DFT results

(10-10)-oriented Zr2MoB6 surface in P6/mmm, t_film = 18.6 Å / r2SCAN+SOC / work function 4.1 eV
Sc3GaN in Pm-3m, point defect N_Ga×, relative to the pure elements, supercell of 35 atoms / r2SCAN meta-GGA / formation energy 1.9 eV